[vdW-DF-cx] tetragonal Pb₃ZrTi₂O₉ in #99, neutral Pb monovacancy (V_Pb) (site 3 of 3), 30 atoms/cell (remark: doubtful: the moment doesn't fit the electron count, so bands are partly filled on this k-mesh): net spin magnetic moment per cell = 0.956 μ_B, largest atomic spin magnetic moment = 0.141 μ_B
[PBEsol] tetragonal Cs₂InAlBr₄Cl₂(100) slab in #139, 7.9 Å thick layer (remark: doubtful: the cells may differ in a second way, such as a distortion that only some of them made, so their differences needn't come from the stated change): VBM depth below vacuum = 5.80 eV
[LDA] orthorhombic Cs₃OCl in #62 (remark: doubtful: it includes the strain energy of another functional's geometry): formation energy per atom = -1.77 eV/atom
[PBEsol] orthorhombic FeSb in #63, P dopant on a Sb site (P_Sb), substitution level 1/16: substitutional energy = -0.41 eV
[PET-MAD-S 1.6 (machine-learned potential)] CsCdBr3 in P63/mmc, (10-10) surface, 13.2 Å film: surface energy σ = 0.11 J m-2
[TPSS] AlB2-type TiB₂ in #191, neutral O in an interstitial position (Oᵢ), 24 atoms/cell: electronic DOS in a window of about ±0.4 eV centered on the Fermi energy = 0.186 states/eV per atom
[PBEsol+D3] wurtzite CdSe in #186: calculated band gap = 0.78 eV; vs experimental value: band gap 1.74 eV (α, 298 K)
[HSE06] W2Se3S in Cm: calculated band gap = 1.36 eV
[CHGNet 0.3.0 (machine-learned potential)] tetragonal FeSbO₄ in #109: B_0 = 132 GPa
[LDA] orthorhombic ordered TaAs₀.₅P₀.₅ in #44: mean atomic volume = 15.9 Å³ per atom
[PBE] cubic V₂HfSi(110) slab in #225, 8.6 Å thick layer (remark: doubtful): electronic DOS in a window of about ±0.2 eV centered on the Fermi energy = 1.129 states/eV per atom
[PBEsol] CoPt, film, in (001) orientation,, approximately 9 Å in thickness, {10-10}-oriented with respect to the parent hexagonal axes: electronic DOS in a window of about ±0.2 eV centered on the Fermi energy = 1.221 states/eV per atom, spin polarisation of the electronic states near the Fermi level = -68.71 %, largest atomic spin magnetic moment = 2.046 μ_B
[PBEsol] hexagonal WSi₂ in #180: a-axis length = 4.582 angstrom, cell length c = 6.611 angstrom, mass density = 9.946 g cm⁻³, mean nearest-neighbour (NN) spacing = 2.564 angstrom, shortest interatomic contact = 2.559 angstrom; vs experimental value: a = 4.614, c = 6.414 Å (hexagonal), density 10.12 g/cm³ (CrSi2 type (C40), X-ray density)
[PBEsol] Pt2GeSi in Pmc21, (010) surface, 12.0 Å film: electronic DOS in a window of about ±0.2 eV centered on the Fermi energy = 0.428 states/eV per atom
[HSE06@PBE] monoclinic ordered MoTe₁.₅S₀.₅ in #8, two-dimensional crystal, 2-layer slab (remark: doubtful): VBM depth below vacuum = 4.46 eV
[PET-OMat-S+D3(BJ) (machine-learned potential)] monoclinic HfSSe in #11, neutral Se-on-S antisite defect (Se_S), 24-atom simulation cell, with respect to the elemental phases: defect formation energy = 0.55 eV